formula & space group & case & theory & average Mössbauer isomer shift (IS) referenced to iridium metal [mm/s] \\
\hline
TiIr5 & Cmmm & 193Ir Mössbauer spectrum & r²SCAN & 0.46 \\
GaIr$_6$Zn$_5$ & Immm & 193Ir Mössbauer spectrum & r²SCAN & -1.20 \\
La2Ir4AuSn3 & P-4m2 & 193Ir Mössbauer spectrum & r²SCAN & -0.23 \\
VIr3Al2 & P4/mmm & 193Ir Mössbauer spectrum & r²SCAN & 0.24 \\
Ir$_2$LaSbSn & P4/nmm & 193Ir Mössbauer spectrum & r²SCAN & -0.60 \\
Sr2Ir3Sn5 & Ibam & 193Ir Mössbauer spectrum & r²SCAN & -0.50 \\
CeIr$_2$Si$_2$ & P4/nmm & 193Ir Mössbauer spectrum & r²SCAN & 0.66 \\
ordered IrGe$_{0.5}$Si$_{0.5}$ & P2$_1$/c & 193Ir Mössbauer spectrum & r²SCAN & -0.57 \\